Calculated properties

Crystal	Case	Theory	Remark	Indium-115 isotropic HFC constant [MHz]	Axial component of the ¹¹⁵In hyperfine tensor, (A∥ − a_iso)/2 [MHz]
bixbyite In2O3	S_O, charge +3, spin 1/2, about C1 symmetry, nucleus: In with 6 O at 2.11 to 2.22 Å, 4.84 Å from the atom with the most spin	DD-PBE0 on HSE06 geometries	this charge is never the stable one; the isotropic part lacks core polarization	-69.6	2.82